Simulation summary

DFT (r2SCAN) gives a Ga atom (bonded to 5 O; 3.67 Å from the defect) at an O vacancy (charge 0; the missing O was bonded to 2 Ga and 1 Zn; nearest metals Ga at 1.6 Å, Zn at 1.6 Å, Ga at 1.7 Å, Zn at 3.1 Å and In at 3.3 Å) in glassy InGaZnO4 (remark: not checked against measurements; a learned potential made the glass; with the core hole its sign may differ) a ΔEB(Ga 1s, initial state) with respect to the pristine-film Ga average of 0.43 eV and an initial-state chemical shift of the Ga 1s XPS binding energy from the same atom's defect-free value of 0.03 eV.